[r²SCAN+rVV10//rev-vdW-DF2] chlorine adatom on the aluminum-terminated Ni₂Al₃(101̄1) surface (remark: the same calculation in rev-vdW-DF2 missed its lab check on binding energies): harmonic ΔG_ads at 200 °C, 10 Pa = -3.47 eV, harmonic ΔG_ads at 300 °C, 10 Pa = -3.27 eV, harmonic ΔG_ads at 400 °C, 10 Pa = -3.07 eV
[rev-vdW-DF2] Al(acac)I2 adsorbed on Al/Cu-terminated η2-CuAl(001) (axes b < c < a), acac: acetylacetonate (remark: this method missed its lab check on binding energies; some starts fell apart, so it may be short-lived): harmonic ΔG_ads at 200 °C, 10 Pa = -0.80 eV, harmonic ΔG_ads at 300 °C, 10 Pa = -0.47 eV, harmonic ΔG_ads at 400 °C, 10 Pa = -0.14 eV